First-principles data

* TaVMoRu intermetallic (P4mm), v_V[0], 32-atom cell, from the pure elements: PET-MAD-S 1.6 (machine-learned potential) formation energy 3.25 eV
* magnesium nickel silicide MgNiSi (I4/mmm), V_Si[0], 30-atom cell, from the pure elements: r²SCAN formation energy 1.75 eV
* CaRhAsF (P4/nmm), V_Ca[0], 32-atom cell, from the pure elements: HSE (remark: doubtful: it includes the strain energy of another functional's geometry) formation energy 2.57 eV
* zirconium copper phosphide Zr4CuP (P4/mcc), P_Cu[0], 24-atom cell, from the pure elements: r²SCAN formation energy -3.45 eV
* TaFe2Al (P4/mmm), neutral Ta vacancy, 32-atom cell, from the pure elements: r²SCAN formation energy 4.66 eV
* In5GaAl2As8 (Pm), neutral In vacancy (site 3 of 5), 32-atom cell, from the pure elements: r2SCAN+D4 (remark: doubtful: it includes the strain energy of another functional's geometry) formation energy 3.90 eV
* Mg5Ag5Zn2 intermetallic (C2/m), V_Mg[0] (site 2 of 3), 36-atom cell, from the pure elements: PET-MAD-S 1.6 (machine-learned potential) formation energy 0.99 eV
* Mg3WRh4 intermetallic (I4/mmm), V_Rh[0], 32-atom cell, from the pure elements: r²SCAN formation energy 2.31 eV